BaBiO3 (R3), Se substituting for Bi (site 2 of 2), 1 in 8
functional: r2SCAN
largest atomic spin magnetic moment: 0.134 Bohr magnetons

Ge4STe3 (Cm), I substituting for Te (site 1 of 4), 1 in 12
functional: PBEsol
ΔE_sub: 0.42 eV

SrGeN₂ (No. 14), neutral missing Sr atom, pure-element reservoirs, 32-atom supercell
functional: BEEF-vdW
remark: doubtful: it includes the strain energy of another functional's geometry
ΔEf: 5.63 eV

Sr₂NiGe (No. 160), neutral Ni-on-Ge antisite defect, periodic cell with 28 atoms
functional: r2SCAN
DOS near EF (about ±0.4 eV): 0.837 states/eV per atom